| Crystal | Method | Remark | Result |
|---|---|---|---|
| elementary step cyclo[C(O)CCH2CHCHCCHCH]* + O* -> cyclo[C(O)CCHCHCHCCHCH]* + OH* on the Rh(100) surface | harmonic transition-state theory on RPBE//rev-vdW-DF2 | - | log10 of the forward rate constant in s⁻¹ (200 °C, per site at unit coverages) 5.3; log10 of the forward rate constant in s⁻¹ (300 °C, per site at unit coverages) 6.6; log10 of the forward rate constant in s⁻¹ (400 °C, per site at unit coverages) 7.6; log10 of the backward rate constant in s⁻¹ (300 °C, per site at unit coverages) 5.2 |
| loss of one O atom from adsorbed OC(O)CFO to the Ir(100) surface, leaving CFC(O)O* and O* | harmonic transition-state theory on optB88-vdW//rev-vdW-DF2 | the same calculation in rev-vdW-DF2 missed its lab check on barriers | log10 of the forward rate constant in s⁻¹ (200 °C) 3.7; log10 of the forward rate constant in s⁻¹ (300 °C) 5.1; log10 of the forward rate constant in s⁻¹ (400 °C) 6.1; log10 of the backward rate constant in s⁻¹ (300 °C, per site at unit coverages) 2.4 |